Computed values

| Crystal | Symmetry | Case | Method | Remark | Highest phonon wavenumber at q = 0 (without LO–TO splitting) [cm-1] |
|---|---|---|---|---|---|
| BeAl$_2$Te$_3$Se | #1 | +3% [100] uniaxial strain | GGA-PBEsol | without LO-TO splitting | 464 |
| BaPbLu$_4$O$_8$ | #38 | ε$_{biax}$ = -1.5% in the (001) plane | GGA-PBEsol | without LO-TO splitting | 593 |
| HfGeSe | #129 | - | GGA-PBEsol | without LO-TO splitting | 220 |
| TiPdSn | #216 | at the lattice parameters of HfPdSn | GGA-PBEsol | without LO-TO splitting | 186 |
| WV$_3$S$_8$ | #187 | - | rVV10 | without LO-TO splitting | 410 |
| YSc$_3$C$_2$Te$_2$ | #156 | - | GGA-PBEsol | without LO-TO splitting | 479 |
| LaRu$_2$Zn$_2$C | #123 | - | HSE06 | without LO-TO splitting | 451 |
| MnAgZnIn | #99 | - | r²SCAN | without LO-TO splitting | 193 |
| WVN | #156 | - | MACE-MPA-0 (machine-learned potential) | without LO-TO splitting | 385 |
| YSc$_3$O$_6$ | #148 | - | GGA-PBEsol | without LO-TO splitting | 630 |
| TaAsO$_5$ | #129 | -1.2% [110] uniaxial strain | GGA-PBEsol | without LO-TO splitting | 992 |
| TiPd$_3$Au$_2$ | #65 | - | HSE12 | without LO-TO splitting | 221 |
| Sn$_2$S | #194 | - | r²SCAN | without LO-TO splitting | 145 |
| Tl$_2$PbCl$_6$ | #164 | - | r²SCAN | without LO-TO splitting | 273 |
| In$_2$Ga$_3$N$_5$ | #160 | - | r²SCAN | without LO-TO splitting | 717 |
| MgZnTe$_2$ | #115 | ε$_{biax}$ = -1.5% in the (001) plane | GGA-PBEsol | without LO-TO splitting | 306 |